Simulation summary

Calculations on wurtzite BeSe (P6_3mc, hexagonal) with r²SCAN (remark: signs depend on the cell's orientation) yield a piezoelectric stress coefficient (e15) of 0.10 C/m², a piezoelectric stress coefficient (e31) of 0.12 C/m² and a piezoelectric stress coefficient (e33) of -0.36 C/m².
With r²SCAN, we obtain for GaTaO4 (C2/m) a rms displacement at 298 K (Ga, a) of 0.073 Å, a rms displacement at 298 K (Ga, b) of 0.075 Å, a rms displacement at 298 K (Ga, c) of 0.068 Å, a rms displacement at 298 K (Ta, a) of 0.067 Å, a rms displacement at 298 K (Ta, b) of 0.053 Å and a rms displacement at 298 K (Ta, c) of 0.060 Å.
With r²SCAN, we obtain for F1 Nb1 O4 Zr1 (P222_1, orthorhombic) an electron Frohlich coupling of 4.07, an electron polaron binding of 321 meV, a hole Frohlich coupling of 4.04, a hole polaron binding of 317 meV, a hole polaron mass of 6.5 m_e and a mean longitudinal polar phonon of 74 meV.
With r²SCAN, we obtain for Ge1 Sc4 Te3 (Cmmm, orthorhombic) a rms displacement at 298 K (Sc, a) of 0.097 Å, a rms displacement at 298 K (Sc, b) of 0.100 Å, a rms displacement at 298 K (Sc, c) of 0.099 Å, a rms displacement at 298 K (Ge, a) of 0.086 Å, a rms displacement at 298 K (Ge, b) of 0.090 Å and a rms displacement at 298 K (Ge, c) of 0.082 Å.
Calculations on N5 Si3 Y1 (P2_12_12_1, orthorhombic) with r²SCAN yield a largest longitudinal e of 0.82 C/m², a largest longitudinal d of 4.1 pC/N, a largest shear d of 11.7 pC/N, a size of hydrostatic d of 0.0 pC/N, a largest longitudinal g of 29.9 mV m/N and a largest thickness coupling k2 of 1.6 %.
With r²SCAN, we obtain for Ag1 F6 Sb1 (Ia-3, cubic) a formation energy of -2.2 eV per atom.
With r2SCAN + SOC, we obtain for Ca2 Ge1 Pd2 (Fdd2, orthorhombic) (remark: The undoped crystal's own electrons and holes change the coefficient by 10 μV/K or more up to 10²⁰ per cm³ at 300 K, up to 10²¹ at 600 K and up to 10²¹ at 900 K, and the second set's often at heavier doping and lower temperature too. Those values, of which some even have their sign reversed, hang on the overlap, and on giving electrons and holes the same relaxation time. HSE06 gives these bands no gap) a undoped conductivity over relaxation time (c, 300 K) of 20 ×10¹⁸ per Ω m s, a undoped conductivity over relaxation time (c, 600 K) of 25 ×10¹⁸ per Ω m s and a undoped conductivity over relaxation time (c, 900 K) of 32 ×10¹⁸ per Ω m s.
With r2SCAN+U, we obtain for Ba2YWO6 (C2/m) a volume of 15 Å³ per atom.
Calculations on NaYO2 (C2/c) (at 300 K) with r²SCAN yield a frequency below which heat is carried in 100 nm grains (50%) of 88 cm-1 and a frequency below which heat is carried in 100 nm grains (90%) of 260 cm-1.
With HSE06 + SOC, we obtain for hole carriers in cubic Cu3N a Seebeck coefficient at 900 K (doping 1e+18 per cm³) of -2 μV/K, a Seebeck coefficient at 900 K (doping 1e+19 per cm³) of 471 μV/K, a Seebeck coefficient at 900 K (doping 1e+20 per cm³) of 308 μV/K and a Seebeck coefficient at 900 K (doping 1e+21 per cm³) of 144 μV/K.
Calculations on Cu2 Hg1 S3 Sn1 Te1 (Cm, monoclinic) with r2SCAN + SOC (remark: The undoped crystal's own electrons and holes change the coefficient by 10 μV/K or more up to 10¹⁹ per cm³ at 300 K, up to 10²⁰ at 600 K and up to 10²⁰ at 900 K, and the second set's often at heavier doping and lower temperature too. Those values, of which some even have their sign reversed, hang on the gap, and on giving electrons and holes the same relaxation time. r2SCAN usually makes a gap too narrow. HSE06 gives these bands a gap of 0.51 eV) yield a undoped carriers of each sign (300 K) of 2.3e+18 per cm³, a undoped carriers of each sign (600 K) of 1.1e+19 per cm³ and a undoped carriers of each sign (900 K) of 3.3e+19 per cm³.
Calculations on F6 Pd1 Y1 (P-1, triclinic) (T = 300 K) with r²SCAN yield an isochoric heat capacity of 2.41 MJ/(m³ K).
Calculations on Ca1 Mg2 Sb2 (P-3m1, trigonal) with HSE06 + SOC yield a undoped conductivity over relaxation time (600 K) of 9.3e-05 ×10¹⁸ per Ω m s and a undoped conductivity over relaxation time (900 K) of 0.0072 ×10¹⁸ per Ω m s.
Calculations on Au1 Cs1 Se3 (C2/c, monoclinic) (T = 300 K) with r2SCAN+rVV10 yield a cubic forces at classical thermal displacements percent of harmonic of 24, a four phonon percent of heat carrying phonons scattering of 19 and a tunnelling percent of conductivity of 19.
With r2SCAN and r2SCAN+rVV10, we obtain for C4H12BKO12Sr (P1, triclinic) (remark: signs depend on the cell's orientation) an ions' part of the Pockels coefficient (r33) of -0.78 pm/V, an ions' part of the Pockels coefficient (r13) of -0.40 pm/V, an ions' part of the Pockels coefficient (r22) of 0.47 pm/V, an ions' part of the Pockels coefficient (r43) of -0.40 pm/V, an ions' part of the Pockels coefficient (r12) of -0.43 pm/V and an ions' part of the Pockels coefficient (r41) of 0.15 pm/V.
Calculations on B2 ZrRu (Pm-3m) with r²SCAN yield a superconducting temperature at other mu star (0.10) of 0.00 K and a superconducting temperature at other mu star (0.16) of 0.00 K.